Calculated properties

crystal, space group, case, theory, result
rhombohedral CsClF6, "R-3, #148", "neutral F self-interstitial, 24-atom cell", HSE06, calculated widest gap near the Fermi level 3.721 eV; calculated gap between filled and empty levels 3.721 eV; net spin moment of the cell 1 μB; largest spin moment on one atom 0.502 μB
tetragonal In2Ga3AlAs6, "P-4m2, #115", -, HSE06, calculated widest gap near the Fermi level 1.034 eV; calculated gap between filled and empty levels 1.034 eV